Simulation summary

Compound & Space group & System & Theory & Remark & Result \\
\hline
Pt2SSe3 & Pm & sheet, 2 layers & r2SCAN+D3(BJ) & doubtful & electron affinity (EA) 4.5 eV \\
NbO4Ti (010) & Cmmm, no. 65 & slab thickness = 10.0 Å & DFT-LDA & - & average nearest-neighbor distance ⟨dNN⟩ 1.914 Å; slab thickness d between the centres of the outermost atoms 9.246 Å; shortest interatomic distance d_min 1.808 Å \\
dimanganese antimonide (100) & P4/nmm, no. 129 & slab thickness = 3.9 Å & r2SCAN meta-GGA & not the ground state & work function φ 4.2 eV \\
Fe3Co2 & R-3m & (0001) surface, 12.3 Å film & DFT-LDA & - & work function φ 4.3 eV \\
BaSi4Sr & I-4m2, no. 119 & neutral vacancy on the silicon sublattice (site 1 of 2), 30 atoms/cell & DFT (PBEsol) & - & avg. 1NN radial relaxation around the defect (+ outward, − inward) 0.140 Å; displacement d_max of the most displaced host atom 0.181 Å \\
Si4TiW & F222, no. 22 & tantalum incorporated on the titanium sublattice, site fraction 1/6 & DFT (PBE) & - & DOS near EF (about ±0.4 eV) 0.348 states/eV per atom \\
Pt3SSe5 & P3m1, no. 156 & - & vdW-DF-C09 & - & DOS near EF (about ±0.4 eV) 0.241 states/eV per atom \\
Al2RhRu & P4/mmm, no. 123 & - & PET-MAD-S 1.6 (machine-learned potential) & - & θD from the mean sound velocity 535.7 K \\